r²SCAN+rVV10//rev-vdW-DF2 gives the reaction Mo(CH2CHCH2)Cp(CO)2(g) + 1/8 (CH3)3CNH2(g) → Mo(s) + 11/4 CH3CCH(g) + 1/8 CH3CN(g) + 2 CO(g) (remark: this method missed its lab check, putting depositions too far uphill) an electronic energy change of the reaction, ΔE of 6.75 eV, a free energy change of the reaction at 200 °C, 1 bar of each gas of 3.34 eV, a free energy change of the reaction at 300 °C, 1 bar of each gas of 2.70 eV and a free energy change of the reaction at 400 °C, 1 bar of each gas of 2.07 eV.

rev-vdW-DF2 gives the reaction Rh(hfac)(CO)2(g) + 7/4 O2(g) → Rh(s) + 5/2 CF2O(g) + 1/2 CO2(g) + 4 CO(g) + HF(g) (hfac: hexafluoroacetylacetonate) (remark: this method missed its lab check, putting depositions too far uphill) an electronic energy change of the reaction, ΔE of -3.68 eV, a free energy change of the reaction at 200 °C, 1 bar of each gas of -7.98 eV, a free energy change of the reaction at 300 °C, 1 bar of each gas of -8.80 eV and a free energy change of the reaction at 400 °C, 1 bar of each gas of -9.62 eV.

RPBE//rev-vdW-DF2 predicts that the reaction 4/3 RuOF4(g) + 2/3 Si2H6(g) → Ru(s) + 1/3 RuO4(g) + 4/3 SiF4(g) + 2 H2(g) (remark: this method missed its lab check, putting depositions too far uphill) has an electronic energy change of the reaction, ΔE of -10.38 eV, a free energy change of the reaction at 200 °C, 1 bar of each gas of -11.11 eV, a free energy change of the reaction at 300 °C, 1 bar of each gas of -11.25 eV and a free energy change of the reaction at 400 °C, 1 bar of each gas of -11.39 eV.

rev-vdW-DF2 gives the reaction TiF4(g) + 3 SiH3CH3(g) → TiSi2(s) + SiF4(g) + 3 H2(g) + 3 CH4(g) (remark: this method missed its lab check, putting depositions too far uphill) an electronic energy change of the reaction, ΔE of -2.26 eV, a free energy change of the reaction at 200 °C, 1 bar of each gas of -3.37 eV, a free energy change of the reaction at 300 °C, 1 bar of each gas of -3.61 eV and a free energy change of the reaction at 400 °C, 1 bar of each gas of -3.86 eV.